Simulation summary

| compound | symmetry | system | method | remark | result |
|---|---|---|---|---|---|
| In6AsSb5 | #38 | (110) slab, t_film = 8.4 Å | DFT-r2SCAN | - | DOS near E_F (about ±0.2 eV) 0.315 states/eV per atom |
| SrPt2In3 | Cmcm | (110) surface, 6.7 Å film | DFT-HSE06 | doubtful | DOS near E_F (about ±0.2 eV) 0.410 states/eV per atom |
| HfZrSn | #189 | (10-10) slab, t_film = 6.7 Å | DFT-PBEsol | - | DOS near E_F (about ±0.2 eV) 1.419 states/eV per atom |
| Pd4AgSn | - | (100) slab, ~8 Å thick, indexed on the ordered crystal's axes, outermost Pd replaced by Ni | DFT-PBEsol | - | DOS near E_F (about ±0.2 eV) 1.057 states/eV per atom; spin polarisation of the electronic states near the Fermi level -13.65 %; maximum atom-resolved spin moment 0.126 μ_B |
| YCu2Si2 | I4/mmm | (100) surface, 5.9 Å film | r2SCAN+SOC | - | DOS near E_F (about ±0.2 eV) 0.508 states/eV per atom |
| K2NiF4-type potassium tetrafluorocobaltate(II) | #139 | (001) slab, t_film = 6.5 Å | DFT-PBEsol | - | DOS near E_F (about ±0.2 eV) 0.704 states/eV per atom; spin polarisation of the electronic states near the Fermi level -99.97 %; maximum atom-resolved spin moment 2.611 μ_B |
| Bi2AsTe | R-3m | (10-10) surface, 7.8 Å film | v2-sregTM | doubtful | DOS near E_F (about ±0.2 eV) 0.477 states/eV per atom |
| AuAl8 | I4/mmm | (001) surface, 8.0 Å film | DFT-r2SCAN | - | DOS near E_F (about ±0.2 eV) 0.449 states/eV per atom |